Simulation summary

When N at the O position complexed with N at the O position (N_O–N_O) in m-ZrO2 (charge +1, spin 1/2, on the O site with 3 Zr at a mean 2.09 Å and the O site with 3 Zr at a mean 2.09 Å, about C1 symmetry, nucleus: Zr with 6 O at 2.06 to 2.29 Å and 1 N at 2.21 Å, 2.21 Å from the atom with the most spin) is calculated with PBEsol on HSE06 geometries, the quadrupole interaction constant eQV_zz/h for zirconium-91 is 20.3 MHz and the net unpaired spin inside the atomic Voronoi polyhedron is 0.014 electrons.
We ran r2SCAN on Nb at the W position complexed with N at the S position (Nb_W–N_S) in 2H-WS2 (2H polytype, at the measured lattice, charge 0, Cs symmetry, local vibrational mode: the 3rd highest of 5) and found that its kinetic energy distribution (KED) fraction for the N atom in the defect is 0.94, its mode KE fraction on one Nb (2.04 Å from defect N) is 0.02 and its vibration angle of the defect's N atom with respect to the c-axis is 75 °.
We ran harmonic transition-state theory on optB88-vdW//rev-vdW-DF2 on *CH3 → *CH2 + *H on Mo5Si3(110) (Si-terminated) (remark: the same calculation in rev-vdW-DF2 missed its lab check on barriers; the barrier may be too low, as DFT didn't follow the whole path) and found that its log10 of the rate constant of the forward reaction in s⁻¹ at 200 °C is 4.4, its log10 of the rate constant of the forward reaction in s⁻¹ at 300 °C is 5.9, its log10 of the rate constant of the forward reaction in s⁻¹ at 400 °C is 7.0 and its log10 kb (s⁻¹ per site, unit coverages) at 300 °C is 5.2.
When Rh in an interstitial position (Rh_i) in NbN (P-6m2) is calculated with r2SCAN, the partial charge on rhodium from Bader analysis is -0.53 e, the μ(Rh) is 0 μ_B, the Ω_rel is 22.8 Å3, the nearest Rh–N separation is 1.93 Å and the nearest Rh–Nb separation is 2.31 Å.
We ran harmonic transition-state theory on rev-vdW-DF2 on the reaction chd* → cyclo[CH2CHCHCHCHCH]* + H* on Mo(110) precovered with 5.3 Br per nm² (1.12 nm² cell, chd: 1,3-cyclohexadiene) (remark: this method missed its lab check on clean surfaces' barriers; the layer rearranges into a higher form than its reference, and a lower one may exist; may be too fast, as any rise to the separated fragments isn't counted) and found that its log10 of the rate constant of the forward reaction in s⁻¹ at 200 °C is 11.8, its log10 of the rate constant of the forward reaction in s⁻¹ at 300 °C is 12.1 and its log10 of the rate constant of the forward reaction in s⁻¹ at 400 °C is 12.3.
When the reaction N-WCl4* + NH3 + NH3 → N-WCl3(NH2)* + NH3·HCl (co-reactant's ligand exchange; following N-H* + WCl5 → N-WCl4* + HCl; the grafted W is bonded to one N of the surface; one surface proton has also moved) on β-Si3N4(0001) with 6.0 surface NH2 and 6.0 surface NH species per square nanometre (1.50 nm² surface cell) is calculated with HSE06-D3(BJ)//r2SCAN+rVV10 (remark: r2SCAN+rVV10 missed its lab check on barriers), the activation barrier relative to the adsorbed state is 1.11 eV, the apparent barrier referenced to separated reactants is -0.19 eV and the ΔE‡_rev (referenced to an intermediate) is 0.63 eV.
We ran LAK on r2SCAN geometries on a Zn atom (bonded to 4 O; 2.84 Å from the defect) at interstitial H (charge +1; as a hydroxyl; nearest metals Zn at 2.4 Å, Ga at 2.5 Å, In at 2.7 Å, Zn at 2.8 Å and Zn at 2.9 Å) in amorphous multicomponent oxide with In, Ga and Zn cations in a mole ratio of 1:2:1 (remark: such values missed their lab check; a learned potential made the glass) and found that its C_Q (e²qQ/h) of ⁶⁷Zn is -23.4 MHz.
We ran r2SCAN+rVV10 on an SnS-type monolayer of Pb2SeTe (Pb and Se above, Pb and Te below) (uniform polarization reversal at fixed lattice) (remark: not checked against measurements) and found that its energy barrier for polarization reversal is 5.50 meV per 4-atom cell.
We ran r2SCAN+rVV10 on the reaction W-O + H2O → W-OH + H-O of one molecule with one W-O bond in glassy WO3 (at one W–O–W linkage of 122°, 1.84 Å breaking bond selected for a low-energy final state, target W bonded to 4 O, leaving O to 2 W) (remark: not checked against measurements; a learned potential made the glass; other bonds change too; its cells are open ones, with large voids; the search is unsure in glasses with a metal) and found that its ΔE(free molecule + empty glass → pre-reaction complex) is -0.59 eV.
We ran HSE06 on V_O with added S near the a-SiO2/a-InGaZnO4 interface (in the amorphous InGaZnO4, 3.3 Å away from interface 1) (remark: one site in one model; the passivant doesn't stay bonded at the defect) and found that its total spin magnetic moment (q = +4) is 0.00 μ_B, its distance from the S atom to its nearest bonded neighbor, O, in the +4 charge state is 1.603 Å and its IAO partial charge on S (charge state +4) is 0.79 e.
We ran r2SCAN on r2SCAN+rVV10 geometries on one NH3 molecule in borosilicate glass with four B to 15 Si (modelled as Si30B8O72) (at one cell's bottleneck, in a ring of 7 Si and 7 O atoms, centred 1.85 Å from the nearest atom of the undisturbed glass, closest contact H to O 2.01 Å) (remark: not checked against measurements; the glass is a bond-switching model; a lower path may be missing) and found that its activation energy for permeation, from the gas phase to the top of the easiest path through the glass is 0.78 eV and its overall diffusion barrier along the optimal minimum-energy path (MEP) through the glass, referenced to the lowest-energy site is 1.61 eV.
When Ba at the Ga position (Ba_Ga) in ordered Ga0.875Al0.125As (F-43m) (ordered alloy, 24g, As×4 at 2.46 Å on average) is calculated with DD-RSH-CAM (remark: not converged with the cell's size; spin-orbit coupling matters here, and is left out; this method missed its lab check), the ε(+1/0) − Ev is 0.52 eV and the Ec − ε(+1/0) is 1.18 eV.
When a Zn atom (neighbours O at 1.91, 1.97, 2.00 and 2.04 Å; nearest metal Zn at 2.66 Å) in amorphous In-Zn oxide (In:Zn = 1:5) (defect-free, quenched sample 4) is calculated with r2SCAN ΔSCF (remark: not checked against measurements; a learned potential made the glass), the Zn 2p binding energy relative to the average for zinc in the defect-free film is -0.10 eV.
We ran r2SCAN+rVV10 on a gain peak (mostly the O-H stretch of hydrogen-bonded OH bonded to Hf and Si) in the infrared difference spectrum (after less before, reacting groups only, field normal to the surface, 20 cm-1 line width) of the step O-H* + (O)2Hf(NEtMe)2* → (O)3Hf(NEtMe)* + HNEtMe (earlier: Hf(NEtMe)4 binds at O-H and loses NEtMe as HNEtMe, then the grafted group loses NEtMe as HNEtMe to another O-H) on SiO2 (amorphous, surface OH: 4.1 nm⁻²) (cell area 1.5 nm²) (remark: such values missed their lab check in r2SCAN+rVV10; one small patch, and a learned potential made the glass; the product may have lower forms) and found that its harmonic vibrational wavenumber ν̃ is 3571 cm⁻¹.
We ran rev-vdW-DF2//r2SCAN+rVV10 on the reaction HCl(g) → Cl(surface) + 1/2 H2(g) on initially bare GaN(10-10), after adsorbing 2.0 Cl per nm² (0.99 nm² cell) (remark: not checked against measurements) and found that its mean ΔE_rxn from zero up to this coverage is -0.50 eV.
We ran ωB97M-V/C-PCM//B3LYP-D4 on the aqueous cleavage of the Si-Br bond of Si(SiH3)3-Br (a cluster model of silicon after a halogen's etch) by HO2⁻ (keeping its O-O bond) (3 further explicit waters, etchant at 1 mol/L, an alternative to the lowest path found, associative path) (remark: this method missed its lab check; rough, as a constrained structure stands in for a saddle) and found that its largest free energy barrier at 25 °C measured from the reactants or any preceding minimum is 26.1 kJ/mol.
We ran r2SCAN on HSE06 geometries on Y at the Hf position complexed with P at the Si position (Y_Hf–P_Si) in hafnon (HfSiO4) (charge +1, spin 1/2, about Cs symmetry, nucleus: P with 4 O at 1.53 to 1.54 Å, part of the defect, 5.28 Å from the atom with the most spin) and found that its net unpaired spin inside the atomic Voronoi polyhedron is 0.000 electrons.
When a C interstitial complexed with vanadium at the Si position in 4H-SiC (4H polytype, charge +1, spin 1, on the quasi-cubic site of Si, about C3v symmetry, nucleus: Si with 4 C at 1.86 to 1.92 Å, 3.93 Å from the atom with the most spin, mean of 3 alike) is calculated with r2SCAN on HSE06 geometries (remark: the ground state is unsure; the isotropic part lacks core polarization), the ²⁹Si a_iso is -14.9 MHz and the anisotropic HF interaction constant b for ²⁹Si (defined by A∥ = a + 2b) is -1.76 MHz.
When Sb on Nb's site in NbC (Fm-3m) is calculated with optB86b-vdW on r2SCAN geometries (remark: not checked against measurements), the defect formation energy of dissolved Sb, chemical potentials fixed by bulk Sb and bulk Nb is 5.97 eV.
When the reaction Co(Me-amd)2* → Co(CH3NC(CH3)NCH2)(Me-amd)* + H* on Co/Si-terminated CoSi(100) precovered with 6.4 Cl per nm² (1.56 nm² cell, Me-amd: N,N'-dimethylacetamidinate) is calculated with r2SCAN+rVV10//rev-vdW-DF2 (remark: the same calculation in rev-vdW-DF2 missed its lab check on clean surfaces' barriers; the energy of spin polarization is rev-vdW-DF2's; the barrier may be far too high, as the path may not begin at the reactant's lowest pose; the surface itself rearranges; the layer rearranges into a higher form than its reference, and a lower one may exist; the barrier may be too low, as DFT didn't follow the whole path; the slab's lower magnetic state isn't used; may be bound too weakly, as this method favours another spin), the Ea from the adsorbed reactant is 1.03 eV.
When Cr at the Hf position (Cr_Hf) in ordered Hf0.5Zr0.5O2 (Pc) (polar orthorhombic phase, Hf and Zr in alternate (001) planes, charge 0, spin 1, about C1 symmetry, nucleus: Cr with 6 O at 1.79 to 2.15 Å, part of the defect and with the most spin) is calculated with DD-PBE0 on HSE06 geometries, the net unpaired spin inside the atomic Voronoi polyhedron is 2.047 electrons.
When the reaction S-S + NH3 → S-NH2 + H-S of one molecule with one S-S bond in glassy GeS2 (for the bond with the lowest-energy transition state found) is calculated with r2SCAN+rVV10 (remark: barely checked against measurements; a learned potential made the glass; probably about 0.2 eV too low, to judge by coupled cluster on molecules; includes the molecule's move from another atom, where it may react more easily), the activation barrier ΔE‡ referenced to the molecule's most stable precursor state at the bond is 2.01 eV.
When an O atom (bonded to 3 Ga; 2.26 Å from the defect) at interstitial H (charge +1; as a hydroxyl; nearest metals Ga at 2.4 Å, Ga at 2.4 Å, Ga at 2.5 Å, Ga at 2.5 Å and Ga at 2.6 Å) in non-crystalline Ga2O3 is calculated with LAK on r2SCAN geometries (remark: such values missed their lab check; a learned potential made the glass), the C_Q (e²qQ/h) of ¹⁷O is 4.80 MHz.
When HCO on acac-precovered Ru(0001) (2.5 acac/nm²) (1.59 nm² cell, acac: acetylacetonate) is calculated with optB88-vdW//rev-vdW-DF2 (remark: the same calculation in rev-vdW-DF2 missed its lab check on clean surfaces; an adsorbed state may be short-lived), the reaction energy to form it from the gases CH4, H2O and H2 is 1.02 eV.
When an isolated silver adatom on the (111) surface of iridium subjected to 3% tensile biaxial strain is calculated with r2SCAN+rVV10 (remark: this method missed its lab check on metal adatoms; the program warned about an electronic state), the adatom binding energy relative to the free atom (negative = bound) is -3.073 eV.
When gaseous YH(NMe2)2 (name: bis(dimethylamido)hydridoyttrium) is calculated with ωB97M-V//ωB97X-D3(BJ), the proportion of N 2p character in the vertically ionised molecular orbital is 71 %, the proportion of H 1s character in the vertically ionised molecular orbital is 18 %, the proportion of Y 4d character in the vertically ionised molecular orbital is 5 % and the root-mean-square orbital radius r_rms of the electron removed by vertical ionization is 1.7 Å.
When Co diffusion along the Σ5 (310)[001] symmetric tilt grain boundary in fcc Rh is calculated with RPBE (remark: the same calculation in r2SCAN missed its lab check), the migration energy of the Co–vacancy pair on Rh sites along [001] is 0.79 eV and the migration energy of the Co–vacancy pair on Rh sites along [1-30] is 0.91 eV.
When an MFM capacitor at V = 0 (film: Pca21 Hf0.5Zr0.5O2 (001), both electrodes: Mo (110)) (8 cation planes thick, ordered alloy, bcc Mo strained to fit the film, abrupt single-domain model, polarization counted from cubic fluorite, with Hf in place of all the outermost cations at its top interface, polarized toward the top interface) is calculated with TASK on r2SCAN+rVV10 geometries (remark: not checked against measurements), the through-thickness electric field in the film (positive along P, negative against it) is -0.2 MV/cm.
When an O atom (neighbours Ga at 1.87 Å (which has 4 O), Ga at 1.90 Å (4 O), Ga at 1.92 Å (4 O)) in amorphous GaZnO_x (Ga/Zn = 1/5) (undefected host, quenched structure no. 7, broadening width 1 eV, energies corrected to reproduce the experimental peak in ZnO) is calculated with LAK with a full core hole on r2SCAN geometries (remark: not checked against measurements; a learned potential made the glass), the O K-edge absorption cross section at the 1st of 3 peaks is 1.09 Mb, the O K-edge absorption cross section at the 2nd of 3 peaks is 0.64 Mb and the σ_abs at the 3rd of 3 O K-edge peaks is 0.42 Mb.
When Cr in an interstitial position complexed with a substitutional Al atom (Cr_i–Al_Si) in Si (spin magnetic moments of 4 and 5 μB in charge states +1 and 0, respectively) is calculated with HSE06, the generalized coordinate change ΔQ, charge states +1/0 is 1.05 amu^½ Å and the largest single-atom relaxation between charge states +1 and 0 is 0.07 Å.
When Tc at the Ti position (Tc_Ti) in rutile TiO2 (charge -2, spin 3/2, about Cs symmetry, nucleus: O with 3 Ti at 1.87 to 2.03 Å, 4.58 Å from the atom with the most spin) is calculated with DD-PBE0 on HSE06 geometries (remark: this charge is never the stable one), the ¹⁷O Fermi contact term is 1.89 MHz, the ¹⁷O anisotropic HFCC A_aniso (A∥ = A_iso + 2A_aniso) is -0.93 MHz and the net unpaired spin inside the atomic Voronoi polyhedron is 0.013 electrons.
We ran r2SCAN on an In atom (bonded to 6 O; 3.35 Å from the defect) at interstitial H (charge -1; as a hydroxyl; nearest metals Zn at 2.4 Å, Zn at 2.5 Å, Zn at 2.6 Å, Zn at 2.8 Å and In at 3.3 Å) in amorphous In-Zn oxide (In:Zn = 1:1) (remark: not checked against measurements; a learned potential made the glass; it may ionize in a larger cell; metals trap two of the electrons, and in HSE06 such forms are almost never as stable as charge +1; without the cell's charged background, about 0.2 eV higher per unit of positive charge; with the core hole its sign may differ) and found that its In 1s binding energy shift in the initial-state approximation, relative to the In mean in the pristine film is -0.05 eV and its initial-state In 1s core-level binding energy shift relative to the same atom in the defect-free structure is 0.06 eV.